Calculated properties

diamond-cubic germanium by Tersoff (force field) → Vickers hardness (empirical estimate) 8.746 GPa, longitudinal speed of sound in a polycrystal 5.359 km/s, transverse speed of sound in a polycrystal 3.296 km/s, elastic Debye temperature 382.9 K [expt.: microindentation hardness = 7.644 GPa, longitudinal speed of sound = 5.41 km/s, transverse speed of sound = 3.1 km/s (293 K), Debye temperature = 374 K (diamond, 300 K)]
Au$_{2}$HgSiS$_{2}$Se$_{2}$ [#42] by hybrid DFT (HSE06) → mean electron mass 0.09 electron masses
URhGa$_{5}$ [#123], [100] axis strained by +2.4%, remaining dimensions unchanged by optB86b-vdW → calculated band gap 0.00 eV
VWFe [P4/nmm] by MACE-MPA-0 (machine-learned potential) → shear modulus (Hill average) 99.52 GPa, Young's modulus (Hill average) 263.2 GPa, elastic constant C11 357.9 GPa, elastic constant C12 184.5 GPa, elastic constant C13 191.9 GPa, elastic constant C33 374.4 GPa
Pb$_{2}$In$_{2}$S$_{3}$Po$_{2}$ [#164] by r2SCAN+rVV10 → energy of formation -0.50 eV per atom
Mo2NiCo [P4/mmm] by BLYP (remark: doubtful: it includes the strain energy of another functional's geometry) → energy of formation 0.07 eV per atom
InAl$_{4}$AsPSb$_{3}$ [#1], P1-type order, 60% pairs of dissimilar atoms by MS1 → energy of formation -0.33 eV per atom
Sn$_{5}$S$_{2}$Se$_{2}$Te [#160], fixed Pb$_{5}$S$_{2}$Se$_{2}$Te cell by hybrid DFT (HSE06) → calculated smallest direct gap 0.530 eV
Nb$_{4}$VC$_{4}$ [#87] by DFT (r2SCAN) → density of states within about 0.2 eV of the Fermi level 0.414 states/eV per atom
V$_{2}$N (divanadium nitride) [#136] by hybrid DFT (HSE06) (remark: doubtful: it includes the strain energy of another functional's geometry) → energy of formation -0.96 eV per atom [expt.: V2N (P-31m): formation enthalpy = -264.5 kJ/mol, or -0.9138 eV/atom (298 K)]
BaMgAg$_{2}$Nb$_{2}$O$_{8}$ [#147] by DFT (PBEsol) → shear modulus (Hill average) 30.05 GPa, Young's modulus (Hill average) 81.17 GPa, elastic constant C11 147.1 GPa, elastic constant C12 93.06 GPa, elastic constant C13 53.63 GPa
CdAl2O4 [Imma] by hybrid DFT (HSE06) → calculated band gap 3.88 eV
FeZnGe$_{2}$O$_{6}$ [#146] by PET-OMat-S (machine-learned potential) → volume 10.5 Å³ per atom
SnHfS$_{3}$Te [#156], fixed SnPtS$_{3}$Te cell by DFT (LDA) → density of states within about 0.2 eV of the Fermi level 0.295 states/eV per atom
SnSiSe [P4/nmm] by DFT (PBEsol) → density of states within about 0.2 eV of the Fermi level 0.286 states/eV per atom
HgMg$_{4}$S$_{5}$ [#82] by PET-OMat-S+D3(BJ) (machine-learned potential) → volume 22.9 Å³ per atom
CaLaPt$_{2}$Ni$_{6}$B$_{2}$ [#191] by DFT (r2SCAN) → lattice constant a 5.156 Å, lattice constant c 7.031 Å, density 9.674 g/cm³, mean distance to the nearest neighbour 2.265 Å, shortest distance from La to its first shell of neighbours 2.977 Å, longest distance from La to its first shell of neighbours 2.977 Å
Fe$_{2}$Ni$_{7}$ [#189], ε$_{biax}$ = +2.4% in the (10$\bar{1}$0) plane, all other strains zero by DFT (r2SCAN) → mean distance to the nearest neighbour 2.417 Å, shortest distance from Fe to its first shell of neighbours 2.382 Å, longest distance from Fe to its first shell of neighbours 2.557 Å
MgCd$_{2}$Hg$_{2}$Se$_{5}$ [#119], +1.6% biaxial strain parallel to (001) by DFT (r2SCAN) → volume 28.8 Å³ per atom
B$_{4}$P$_{3}$As [#121], uniaxial strain ∥ [001]: -2% by GFN1-xTB (tight binding) → calculated band gap 1.54 eV
HfFeBC [P4/nmm] by DFT (LDA) (remark: not the ground state) → calculated band gap 0.00 eV
MnGeSe$_{4}$ [#12], fixed MnGeS$_{4}$ cell by rVV10 → calculated band gap 0.00 eV
HfPtSe2Te2 [P-3m1] by rev-vdW-DF2 → energy of formation -0.58 eV per atom
Sr$_{3}$MgFe$_{2}$O$_{9}$ [#164], -4.5% biaxial strain parallel to (0001) by DFT (r2SCAN) → strain normal to the (0001) plane 3.021 %
ScAgS$_{2}$O$_{8}$ [#12] by DFT (r2SCAN) → onset of strong absorption (10 per μm) 5.447 eV, reflectance at 589 nm 7.266 %, refractive index at 589 nm 1.738, extinction coefficient at 589 nm 0.000, refractive index at 193 nm 1.608, extinction coefficient at 193 nm 0.237
Ru9Al [P-6m2], -1.5% biaxial strain in the (11-20) plane by DFT (r2SCAN) → lattice constant a 2.701 Å, lattice constant c 20.82 Å, density 11.68 g/cm³, mean distance to the nearest neighbour 2.596 Å, shortest distance from Al to its first shell of neighbours 2.574 Å, longest distance from Al to its first shell of neighbours 2.753 Å
C$_{18}$H$_{14}$N$_{2}$S$_{4}$ [#14], ε$_{biax}$ = +1% in the (100) plane, all other strains zero by vdW-DF-C09 (remark: doubtful) → hole mass (harmonic mean over directions) 5.657 m_e
BaCaZrTiO$_{6}$ [#99] by DFT (r2SCAN) (remark: doubtful) → hole mass (harmonic mean over directions) 1.679 m_e
Ga$_{2}$S$_{2}$Te [#71] by SevenNet-l3i5 (machine-learned potential) → volume 23.8 Å³ per atom
C4H8N2O2Se [P-1], +1% biaxial strain in the (010) plane by r2SCAN+D3(BJ) → energy relative to the unstrained cell 0.095 meV/atom, mean in-plane stress, positive in tension 0.214 GPa
Mn$_{2}$W$_{5}$ [#12] by DFT (LDA) (remark: doubtful: it includes the strain energy of another functional's geometry) → energy of formation 0.20 eV per atom
Ni2MoS2Se4 [P3m1], on the lattice of V2MoS2Se4 by hybrid DFT (HSE06) → density of states within about 0.2 eV of the Fermi level 0.362 states/eV per atom